Simulation summary

Pd4Pt4Si3Ge (I4mm) | optB88-vdW (remark: doubtful: it includes the strain energy of another functional's geometry) | formation energy: -0.50 eV per atom
U2Pt2Sn (P4/mbm) | optPBE-vdW | magnetic moment: 0.76 μB per atom
Ca2HfTiO6 (P4/mcc) | DFT (PBEsol) (remark: doubtful) | electron effective mass: 1.15 electron masses
AlGaS2Se (Cmc21) | r²SCAN+D3(BJ) | volume: 20.5 Å³ per atom
MnIr2Al (P4/mmm) | DFT (LDA) | volume: 13.1 Å³ per atom
Ta3NbO6 (P-1), under uniaxial strain of -1.2% in the [100] direction | DFT (PBEsol) | calculated smallest direct gap: 0.500 eV
K2ZnCl2Br2 (I4/mmm), in the K2CdCl2Br2 lattice | DFT (PBEsol) (remark: doubtful) | hole mass (harmonic mean over directions): 1.947 m_e
MnB4 (Pnnm) | DFT (r2SCAN) | density of states within about 0.2 eV of the Fermi level: 0.118 states/eV per atom | spin polarisation near the Fermi level: -1.11 % | largest spin moment on one atom: 0.741 μB
Ti5As3 (P63/mcm) | SOGGA | volume: 15.3 Å³ per atom
La8As2Te4SeS (C2/m) | DFT (r2SCAN) | elastic Debye temperature: 248.4 K
NbS (I41md) | PET-MAD-S 1.6 (machine-learned potential) | formation energy: -1.10 eV per atom
MgZnS2 (Cc) | hybrid DFT (HSE06) | energy relative to the Cm order: 0.026 meV/atom
InTlCl6 (R-3) | DFT (r2SCAN) | shear modulus (Hill average): 16.17 GPa | Young's modulus (Hill average): 40.71 GPa | elastic constant C11: 44.46 GPa | elastic constant C12: 13.00 GPa | elastic constant C13: 21.49 GPa
Co3CuIn2 (P3m1) | SevenNet-0 (machine-learned potential) (remark: without LO-TO splitting) | highest zone-center phonon: 268 cm⁻¹
Ag2TeBr6 (R-3), 33% unlike-species pairs, R-3 ordering | HSE06+D3(BJ) | calculated band gap: 0.00 eV
Ca3YNP2 (Immm) | WC (remark: doubtful: it includes the strain energy of another functional's geometry) | formation energy: -1.31 eV per atom